Simulation summary

At the DFT (PBEsol) level, cubic HfPt7 (Fm-3m) shows a DOS within ~0.2 eV of EF of 1.014 states/eV per atom.

At the GW (G0W0@PBEsol) level, trigonal SnPtS4 (P3m1) shows a calculated energy gap of 1.22 eV.

At the r2SCAN meta-GGA level, rhombohedral Cs2Rb2KCuSb2 (R-3m) shows a CBM effective mass of 0.22 mₑ.

At the MACE-MPA-0 (machine-learned potential) level, Ca2Ir3Pb (R-3m) shows a B0 of 115 GPa.

At the HSE06 hybrid DFT level, YH3 (Pmmn) shows a calculated minimum vertical band gap of 1.946 eV and a hole conductivity effective mass (directional harmonic mean) of 0.453 mₑ. As measured, YH3 (P-3c1) has a band gap of 2.45 eV.

At the r2SCAN meta-GGA level, tetragonal KScRu2O6 (P4/mmm) shows a DOS within ~0.2 eV of EF of 0.510 states/eV per atom.

At the HSE06 hybrid DFT level, trigonal TaTi2Si2C5 (P3m1) shows a lowest zone-center optical phonon frequency (negative if imaginary) of 62.52 1/cm.

At the DFT-LDA level, monoclinic SrRuO3 (P2_1/m) shows a CBM effective mass of 3.53 mₑ.

According to DFT (PBEsol), rhombohedral SrLa2TiO6 (R-3) (at the lattice parameters of SrLa2SnO6) has an elastic tensor component C13 of 15.23 GPa, an elastic tensor component C33 of 141.0 GPa, an elastic tensor component C44 of 35.84 GPa, a νH of 0.231, a longitudinal sound velocity vl (polycrystalline) of 4.997 km s⁻¹ and an aggregate shear-wave velocity VS of 2.954 km s⁻¹.

According to DFT (PBEsol), rhombohedral Sr8Ir4CoPt3 (R3m) has a DOS within ~0.4 eV of EF of 0.747 states/eV per atom, a spin polarization near the Fermi level of -18.52 % and a maximum local spin moment of 1.466 Bohr magnetons.

According to HSE06 hybrid DFT, fergusonite LuNbO4 (C2/c) (+2% uniaxial strain along [010]) has a longest O–neighbour distance in the first coordination sphere of 1.911 Å and a mean ε_trans of -0.380 %.

According to r2SCAN meta-GGA, trigonal ordered In0.625Ga0.25Al0.125N (P3m1) (+1.12% shear, axes [1-100] and [11-20]) has an energy difference ΔE with respect to the unstrained lattice of 0.378 meV per atom and a τ of 0.777 GPa.

According to HSE06 hybrid DFT, Cd2Hg2Te3S (P1) has a calculated minimum vertical band gap of 0.713 eV.

At the mTASK level, RbScS2 (P63/mmc) (on the lattice of CsScS2) shows a calculated energy gap of 3.29 eV.

According to r2SCAN meta-GGA, tetragonal CaTiO3 (under uniaxial strain of -0.75% in the [001] direction) has a calculated minimum vertical band gap of 2.740 eV. In experiments on unstrained CaTiO3 (orthorhombic perovskite, Pnma), the smallest direct gap is 3.5 eV (Gamma-Gamma, approximate).

At the DFT (PBEsol) level, Mn3Zn (R-3m) shows a mean atomic volume of 11.1 Å³ per atom.

According to HSE06 hybrid DFT, rhombohedral KYIn2Cl6 (R3) (remark: doubtful: two programs disagree under PBEsol) has a cell length c of 19.56 Å.

At the DFT (PBEsol) level, rhombohedral In2Ga2BAs5 (R3m) (-3% (0001) biaxial strain) shows a DOS within ~0.2 eV of EF of 0.066 states/eV per atom, an energy difference ΔE with respect to the unstrained lattice of 18.57 meV per atom and an average in-plane normal stress (+ tensile, − compressive) of -4.428 GPa.

At the v2-sregTM level, rhombohedral Sc2NiGaO6 (R3) (at the lattice parameters of Sc2NiAlO6) shows a total magnetic moment per atom of 0.10 μB per atom.

According to HSE06 hybrid DFT, monoclinic Al2SSe2 (Cc) (under uniaxial strain of +0.5% in the [001] direction) has a cell parameter a of 11.70 Å, a b of 6.640 Å, a cell length c of 7.388 Å, a mass per unit volume of 3.309 g/cc, an average nearest-neighbor distance of 2.279 Å and a minimum first-shell coordination distance d_min of Al of 2.181 Å.

At the DFT (PBEsol) level, orthorhombic BaMn2NP (Cmcm) (remark: not the ground state) shows a mass per unit volume of 6.675 g/cc, an average nearest-neighbor distance of 2.098 Å, a cell parameter a of 4.063 Å, a b of 10.64 Å and an average Ba-site bond length (4 nearest neighbors) of 2.693 Å.

At the SevenNet-l3i5 (machine-learned potential) level, tetragonal GdMn2Si2 (I4/mmm) (+1.6% (001) biaxial strain) shows a mean atomic volume of 16.2 Å³ per atom.

At the DFT (PBEsol) level, trigonal AuAgCl6 (P312) (P = 1 GPa) (remark: doubtful: the gap is so narrow that the bands may be crossed or inverted) shows a calculated minimum vertical band gap of 0.160 eV.

At the DFT (PBEsol) level, rhombohedral Mg2SnHg2S5 (R3m) (P = 8 GPa) shows a mean atomic volume of 18.2 Å³ per atom.

At the DFT-LDA level, orthorhombic LaAg4In (Cmmm) (remark: doubtful: it includes the strain energy of another functional's geometry) shows a ΔEf of -0.23 eV atom⁻¹.

According to DFT (PBEsol), tetragonal Ta4Mo3 (I4/mmm) (remark: without LO-TO splitting) has a highest optical phonon frequency at Γ of 245 1/cm.

According to DFT-LDA, MoRuCo (P63/mmc) has a mean atomic volume of 12.6 Å³ per atom.

According to r2SCAN meta-GGA, orthorhombic Ti4RhCu (Cmmm) has a calculated energy gap of 0.00 eV.

According to mTASK, trigonal ScAl6GaAs8 (P3m1) has a calculated minimum vertical band gap of 2.305 eV.

According to r2SCAN meta-GGA, monoclinic BaVO3 (P2_1/m) has a total magnetic moment per atom of 0.20 μB per atom.

According to MACE-MPA-0 (machine-learned potential), monoclinic Au2In (C2/m) (remark: without LO-TO splitting) has a highest optical phonon frequency at Γ of 136 1/cm.

According to r2SCAN meta-GGA, rhombohedral AuCuO2 (R-3m) has a DOS within ~0.2 eV of EF of 0.466 states/eV per atom and a mean Fermi speed of 3.456 10⁵ m/s.